Within DFT (r2SCAN), Sr2Pd3Ag (P63/mmc) is found to have a magnetization M of 0.00 μB per atom. Within DFT (r2SCAN), CsMgH3 (P63/mmc) is found to have a volume per atom of 18.4 Å^3/atom. Within DFT (PBEsol), Zr3InB (Pm-3m) is found to have a phonon-limited electrical resistivity at 300 K in the lowest-resistivity direction of 68.01 μΩ cm, a ρ_max/ρ_min over crystal directions of 1.00, a Ziman resistivity ρ_e-ph at T = 77 K of 12.93 μΩ cm, a phonon-limited (1/ρ)(dρ/dT) at T = 300 K of 0.36 % per K, a τ_Drude(300 K) of 6.5 fs and a DFT-PBEsol intraband plasma frequency of 3.33 eV. Lu2Pd2Sn (P4/mbm) was studied in DFT (r2SCAN), where its magnetization M equals 0.00 μB per atom. Within hybrid DFT (HSE06), SrUO4 (Pbcm) is found to have a computed energy gap of 4.04 eV. Te2SeO7 (Pmn21) was studied in r2SCAN+D4, where its exfoliation energy per unit area equals 40.3 meV Å⁻² and its exfoliation energy E_exf (dispersion term omitted) equals 26.8 meV Å⁻². Within r2SCAN+rVV10, SrSn3Se4 (R3m) is found to have a magnetization M of 0.00 μB per atom. Within hybrid DFT (HSE06), Cs2BrClF8 (Immm) is found to have a computed direct band gap of 5.21 eV. Within DFT (r2SCAN), Ta2MoH2 (C2/m) is found to have a volume per atom of 11.3 Å^3/atom. beta-As2Te3 was studied in hybrid DFT (HSE06), where its computed energy gap equals 0.55 eV. Measurements on As2Te3 (C2/m) find a band gap of 1.0 eV (298 K). Li2BaCu (P-6m2) was studied in DFT (r2SCAN), where its volume per atom equals 29.9 Å^3/atom. Li8PtO6 (R-3) was studied in DFT (r2SCAN), where its computed energy gap equals 2.67 eV. KI2O5F (Pc) was studied in DD-r2SCANH with spin-orbit coupling, where its computed energy gap equals 5.53 eV. Within DFT (r2SCAN), CaHfO3 (Cmcm) is found to have a density of 7.12 g/cm^3, a decomposition energy (negative if stable) of 65 meV/atom and a cohesive energy per atom of 6.98 eV per atom. Within DFT (r2SCAN), TiRuRhIn (P4/nmm) is found to have a magnetization M of 0.00 μB per atom. BaTaMoP2 (I-4m2) was studied in DFT (r2SCAN), where its magnetization M equals 0.00 μB per atom. LiCaN (P42/mmc) was studied in hybrid DFT (HSE06), where its computed energy gap equals 2.05 eV. Within DFT (r2SCAN), PdP4 (C2/m) is found to have a density of 4.50 g/cm^3, a decomposition energy (negative if stable) of 113 meV/atom, a cohesive energy per atom of 3.71 eV per atom and a D(E_F) of 0.27 per eV per atom. Y3AlN (Pm-3m) was studied in DFT (r2SCAN), where its volume per atom equals 21.7 Å^3/atom. Within DFT (r2SCAN), Pt5PbSi (P4/mmm) is found to have a formation energy of -0.42 eV per atom. 3R-AgGaO2 (temperature: 300, doping: 20) was studied in DFT (r2SCAN), where its Fermi surface complexity factor at 300 K for an electron concentration of 10²⁰ cm⁻³ equals 1.0, its n-type power factor anisotropy at 300 K (best-axis peak over worst-axis value at the same doping) equals 2.0, its N_v*K* for holes (p = 10²⁰ cm⁻³, T = 300 K) equals 11.1 and its peak σS² along the most favourable axis relative to σS² along the least favourable axis at equal p-type doping (300 K) equals 1.2. Within DFT (r2SCAN), Cs2BiReO6 (C2/c) is found to have a computed energy gap of 1.77 eV. Within DFT (r2SCAN), ordered K0.5Na0.5BO2 (R3) (remark: without LO-TO splitting) is found to have a highest Γ-point phonon frequency of 1560 cm⁻¹. NaPH2Se4 (Fdd2) was studied in DD-r2SCANH with spin-orbit coupling, where its smallest vertical gap relative to the band gap E_g, both from DD-r2SCANH equals 0.11 eV.